Task: estimate the RPBE//rev-vdW-DF2 result for the elementary step CH3OH* → CH3* + OH* over Ir(211) in the presence of 1.8 preadsorbed CH2CHCH2 species per nm² (periodic surface cell of 1.09 square nanometres) (remark: not checked against measurements).
Answer: reaction energy (each species adsorbed separately) -1.03 eV